Calculated properties

Compound & Symmetry & Case & Functional & Remark & Substitution energy [eV] \\
\hline
CdHg$_2$Zn$_2$Se$_5$ & F222 & antimony replacing selenium (next to 2 Hg and 2 Zn), 1 out of 15 & hybrid DFT (HSE06) & doubtful: it includes the strain energy of another functional's geometry & 2.14 \\
LiAg$_3$Br$_4$ & I$\bar{4}$2m & zinc replacing lithium, 1 out of 4 & DFT (LDA) & doubtful: it includes the strain energy of another functional's geometry & 3.26 \\
Ti3Co2Pd2As4 & Pm & Au substituting for Pd (10-fold site), 1 in 6 & DFT (PBEsol) & - & 0.91 \\
mitrofanovite Pt$_3$Te$_4$ & - & cobalt replacing platinum (next to 3 Pt and 3 Te), 1 out of 12 & DFT (r2SCAN) & - & 1.30 \\
V6RhSi & Pm-3 & Sn substituting for Si, 1 in 4 & MS0 & doubtful: it includes the strain energy of another functional's geometry & 1.08 \\
AuCu$_3$ & I4/mmm & cadmium replacing copper (site 1 of 2), 1 out of 24 & PET-MAD-S 1.6 (machine-learned potential) & - & 0.23 \\
CaF2-type cobalt disilicide & - & gallium replacing cobalt, 1 out of 8 & OFR2 & doubtful: it includes the strain energy of another functional's geometry & 2.45 \\
Sc$_3$Ni$_2$In$_4$ & P$\bar{6}$ & lead replacing indium (11-fold site), 1 out of 12 & hybrid DFT (HSE06) & - & 0.31 \\
stannite copper cadmium germanium selenide & - & scandium replacing cadmium, 1 out of 5 & MACE-MPA-0+D3(BJ) (machine-learned potential) & - & -1.87 \\
RbCuTe3 & C2/c & Cd substituting for Cu, 1 in 6 & DFT (PBEsol) & - & -0.31 \\
MoGa5 & C2/c & Zn substituting for Ga (10-fold site), 1 in 30 & DFT (PBEsol) & - & -0.07 \\
Ni$_3$Sn$_2$ & C2/m & aluminum replacing tin (6-fold site), 1 out of 12 & PET-OMAD-S (machine-learned potential) & - & -0.47 \\